Computed values

Crystal; Case; Functional; Remark; Result
clean W(110); "HfCl4 adsorbed on a full inhibitor layer of acetone (bound by acetone → C3H5O* + ½ H2; 4.7 per nm²), less one molecule per cell,, in-plane cell area 1.48 nm²"; transition-state theory on optB88-vdW//r2SCAN+rVV10; "not checked against measurements; with estimated vibrations"; "Arrhenius E_des for intact molecular desorption at 250 °C 0.66 eV; log10 of the rate constant for non-dissociative desorption in s⁻¹ at 150 °C 8.5; log10 of the rate constant for non-dissociative desorption in s⁻¹ at 250 °C 10.1; log10 of the rate constant for non-dissociative desorption in s⁻¹ at 350 °C 11.1"
hydroxylated monoclinic HfO2(-111), with 2.3 terminal OH and 2.3 bridging OH per nm²; full inhibitor layer of aniline (bound by aniline + OH* → C6H6N* + H2O), 1.31 nm² cell, 4.6 molecules per nm²; ωB97M-V//r2SCAN+rVV10; "r2SCAN+rVV10 missed its lab check on layers' densities and losses; the full layer is unfavourable at 200 °C and 100 Pa"; average reaction energy per molecule 0.12 eV